First-principles data

formula, space group, system, theory, result
Au2CoSn, Fm-3m, -, r²SCAN, electronic density of states near the Fermi level (within about 0.2 eV) 0.501 states/eV per atom; average electron speed at the Fermi level 5.266 10⁵ m/s; electron spin polarization in an energy window around EF -49.91 %; largest local magnetic moment (spin contribution) 2.082 μB
orthorhombic In2O2ClBr, "Pmm2, orthorhombic", "+0.75% shear, axes [100] and [001]", PBE+D3(BJ), average nearest-neighbor distance 2.308 angstrom; shortest In–neighbor distance in the first coordination shell 2.155 angstrom; largest In–ligand distance in the first coordination shell 2.268 angstrom
trigonal ordered In0.75Al0.25N, "P3m1, trigonal", -, MACE-MPA-0 (machine-learned potential), cell volume per atom 14.7 Å^3/atom
triclinic H12CuPbN2O6, "P-1, triclinic", -, r2SCAN+D3(BJ), formation enthalpy -0.80 eV atom⁻¹